## Ca₂GaIn₃Ir₂ (Cm, monoclinic)
DFT (r2SCAN) results
ΔEf: -0.6 eV per atom

## Pt₃Sc₄ (R3̄m, rhombohedral)
DFT (r2SCAN) results
ρλ product along the least favorable axis: 23.4 ×10⁻¹⁶ Ω m²

## O₆Sr₂TaY (I4/m, tetragonal)
r2SCAN with spin–orbit coupling results
hole-band spin splitting: 0.00 meV
spin-splitting coefficient αVB: 0.00 eV Å
spin splitting of the conduction band: 0.00 meV
coefficient α of the linear-in-k spin splitting in the conduction band: 0.00 eV Å

## CaCoIn4 (Cmcm)
DFT (r2SCAN) results
average net Bader charge per Ca atom: 1.36 e
average net Bader charge per Co atom: -0.50 e
average net Bader charge per In atom: -0.22 e

## B2 AlPd (Pm3̄m, cubic)
DFT (r2SCAN) results
nearest-neighbour Pd–Al distance: 2.64 Å

## SSe₃Y₄ (Pm3̄m, cubic)
DFT (r2SCAN) results
average interband contribution to Im(ε) in the 800–2500 nm range: 2.1

## BrCl₆Rb₂V (C2, monoclinic)
r2SCAN+rVV10 results
hull distance: 85 meV/atom
cohesive energy per atom: 3.26 eV per atom
volumetric mass density: 3.06 g/cm^3

## Mg₈Pd (I4/mmm, tetragonal)
DFT (r2SCAN) results
shear elastic modulus: 23.7 GPa
elastic modulus: 60.6 GPa
transverse contraction ratio: 0.28
volumetric mass density: 2.70 g/cm^3
bulk modulus of elasticity: 45.7 GPa
AU: 6.7

## Ag₂Ga₃Zn₆ (P1̄, triclinic)
DFT (r2SCAN) results
ΔEf: 0.0 eV per atom

## AlEu₃Na₃P₄ (P6₃mc, hexagonal)
DFT (r2SCAN) results
nearest-neighbour Al–P distance: 2.39 Å
nearest-neighbour Na–P distance: 2.85 Å
nearest-neighbour Eu–P distance: 3.03 Å

## Cu3RuO6 (R-3)
r2SCAN+U results
average net Bader charge per Cu atom: 1.25 e
average net Bader charge per Ru atom: 2.21 e
average net Bader charge per O atom: -0.99 e

## AuPd₆Sb (P6̄m2, hexagonal)
DFT (r2SCAN) results
ΔEf: -0.3 eV per atom

## Mg₅Pd₂ (Ibam, orthorhombic)
DFT (r2SCAN) results
per-atom electron population of the occupied Pd(4d) states: 9.7
mean energy of the filled palladium 4d states measured from the Fermi level: -3.29 eV

## AlOSc₃ (Pm3̄m, cubic)
DFT (r2SCAN) results
mean atomic volume: 17 Å³/atom

## GaMoO₃ (C2/c, monoclinic)
hybrid DFT (HSE06) results
calculated electronic band gap: 2.4 eV

## FeNi₂ (Cmcm, orthorhombic)
DFT (r2SCAN) results
real permittivity ε′ at 633 nm: -9.0
ε2 at 633 nm: 26

## YPt4Ge12 (Im-3)
DFT (r2SCAN) results
interband part of Im ε(ω) at a photon energy of 3 eV: 20
interband part of Im ε(ω) at a photon energy of 5 eV: 8.9

## CuF₆Ir (P1̄, triclinic)
DFT (r2SCAN) results
unsigned on-site spin magnetic moment (Cu, w/ SOC): 0.74 Bohr magnetons
total spin mag. moment incl. SO coupling: 1.76 μB per formula unit

## Ni₄PtW (F4̄3m, cubic)
DFT (r2SCAN) results
remark: metallic, and in good metals electrons carry most of the heat
Pugh's ratio B/G: 2.09
longitudinal speed of sound: 5.60 km s⁻¹
speed of sound (transverse waves): 3.03 km s⁻¹
Debye-averaged speed of sound: 3.38 km s⁻¹
ΘD: 442 K
minimal lattice thermal conductivity (k_min): 1.3 W/m-K

## BPRu₂Sr (I4mm, tetragonal)
DFT (r2SCAN) results
real permittivity ε′ at 633 nm: 6.1
ε2 at 633 nm: 12

## AlInMoO₆ (P4₂nm, tetragonal)
hybrid DFT (HSE06) results
calculated electronic band gap: 2.5 eV

## KLuMnS₃ (Cmcm, orthorhombic)
DFT (r2SCAN) results
mh* (∥ b): 1.9 m0
m*h,∥c: 4.2 m0
hole effective mass along the a axis: 7.4 m0

## AuMnPd (Cm, monoclinic)
DFT (r2SCAN) results
principal EFG component Vzz at the Mn site: -1.60 ×10²¹ V/m²
(Vxx − Vyy)/Vzz at the Mn site: 0.87
Mn NQCC (absolute value): 12.8 MHz
highest nuclear quadrupole resonance frequency of manganese: 3.45 MHz
principal EFG component Vzz at the Pd site: 2.33 ×10²¹ V/m²
(Vxx − Vyy)/Vzz at the Pd site: 0.62

## rock-salt CdS (Fm3̄m, cubic)
DFT (r2SCAN) results
per-atom electron population of the occupied Cd(4d) states: 10
occupied Cd 4d band center relative to the valence band maximum: -7.87 eV
per-atom electron population of the occupied S(3p) states: 5.2
occupied S 3p band center relative to the valence band maximum: -2.18 eV

## La4RhSi (C2/c)
DFT (r2SCAN) results
real permittivity ε′ at 633 nm: -0.56
ε2 at 633 nm: 21

## CrF₅Mn (C2/c, monoclinic)
r2SCAN+U results
elastic stiffness constant C44: 24.7 GPa
elastic stiffness constant C55: 68.1 GPa
elastic stiffness constant C66: 16.7 GPa
elastic stiffness constant C15: 60.5 GPa
elastic stiffness constant C25: -17.9 GPa
elastic stiffness constant C35: -21.3 GPa

## Ge₂Pd₈Sn (Immm, orthorhombic)
DFT (r2SCAN) results
⟨V_Bader⟩(Pd): 16.3 Å³
⟨V_Bader⟩(Sn): 15.2 Å³
⟨V_Bader⟩(Ge): 13.2 Å³

## CsP₂S₅ScSe₂ (C2, monoclinic)
r2SCAN+rVV10 results
hole effective mass perpendicular to the bc plane: 1.4 m0
mh* (∥ b): 1.7 m0
m*h,∥c: 2.5 m0

## AlAuTa₂ (I4/mmm, tetragonal)
DFT (r2SCAN) results
mean atomic volume: 17 Å³/atom

## La2Rh4PtGe3 (P-4m2)
DFT (r2SCAN) results
ρλ product along the least favorable axis: 54.0 ×10⁻¹⁶ Ω m²

## KSc(SO4)2 (P-3m1)
DFT (r2SCAN) results
electron eff. mass (ab plane): 1.1 m0
electron m* (∥ c): 11 m0

## PdSnSr (P6̄2m, hexagonal)
DFT (r2SCAN) results
width of the hyperbolic region: 0.00 eV
average interband contribution to Im(ε) in the 800–2500 nm range: 26